According to r2SCAN, a neutral Fe vacancy defect in hafnium iron germanide HfFe2Ge in Fm-3m, No. 225 (32-atom cell) (remark: doubtful) has a total spin magnetic moment of the cell of 4 Bohr magnetons and a largest local spin magnetic moment μ_spin of 2.627 Bohr magnetons.